DFT results

At the PBEsol level, Co<sub>2</sub>PdNi (P3m1) shows a spin polarization ratio near the Fermi energy of -59.36 % and a maximum local spin moment of 1.818 Bohr magnetons. According to WC, the (11-20) surface of NiAs-type TiSe (P63/mmc) (8.4 Å film) (remark: doubtful: it includes the strain energy of another functional's geometry) has a surface formation energy of 1.18 J m-2. According to AK13, LiBa<sub>3</sub>SrB<sub>3</sub>N<sub>6</sub> (R-3m) (remark: doubtful) has a CBM effective mass of 1.00 m0. At the r2SCAN level, neutral H<sub>i</sub> in Y<sub>2</sub>GaSi<sub>2</sub> (P4/mbm) (periodic cell with 30 atoms) shows a largest atomic shift in the host crystal of 0.183 Å. According to MGGAC, a freestanding sheet of SrGe<sub>2</sub>As<sub>2</sub> (R-3m) (3L) has a valence band maximum below the vacuum level of 4.21 eV. According to AM05, the (101) surface of scheelite-type LuVO4 (I41/a) (13.5 Å film) has a valence band maximum below the vacuum level of 5.91 eV. According to r2SCAN, As<sub>S</sub> (next to 1 Hf) in Ba<sub>2</sub>HfOS<sub>3</sub> (Immm) (sublattice concentration 1/15) has a computed largest energy gap near the Fermi level of 0.867 eV and a computed occupied-unoccupied gap of 0.867 eV. According to GW (G₀W₀@r2SCAN), Se<sub>Cl</sub> (site 2 of 4) in GaAlCl<sub>4</sub> (P2<sub>1</sub>/c) (sublattice concentration 1/16) has a computed largest energy gap near the Fermi level of 2.546 eV and a computed occupied-unoccupied gap of 2.284 eV.